Calculated properties

We ran r²SCAN+rVV10 on grumiplucite (Bi2HgS4) and found that its phonon free energy at 50 K is 28 meV/atom, its phonon free energy at 100 K is 21 meV/atom, its phonon free energy at 200 K is -3 meV/atom, its phonon free energy at 298 K is -38 meV/atom, its phonon free energy at 600 K is -190 meV/atom and its phonon free energy at 1000 K is -449 meV/atom.
When Ba2CoO6Ru in C2/m is calculated with r²SCAN+U, the phonon free energy at 50 K is 59 meV/atom, the phonon free energy at 100 K is 57 meV/atom, the phonon free energy at 200 K is 45 meV/atom, the phonon free energy at 298 K is 26 meV/atom, the phonon free energy at 600 K is -71 meV/atom and the phonon free energy at 1000 K is -255 meV/atom.
When Ba3Ti2O7 in Fmm2 is calculated with r²SCAN, the phonon free energy at 50 K is 55 meV/atom, the phonon free energy at 100 K is 53 meV/atom, the phonon free energy at 200 K is 41 meV/atom, the phonon free energy at 298 K is 22 meV/atom, the phonon free energy at 600 K is -78 meV/atom and the phonon free energy at 1000 K is -266 meV/atom.
We ran r²SCAN on NaO6SbSr3 in R-3c and found that its phonon free energy at 50 K is 55 meV/atom, its phonon free energy at 100 K is 53 meV/atom, its phonon free energy at 200 K is 42 meV/atom, its phonon free energy at 298 K is 22 meV/atom, its phonon free energy at 600 K is -77 meV/atom and its phonon free energy at 1000 K is -264 meV/atom.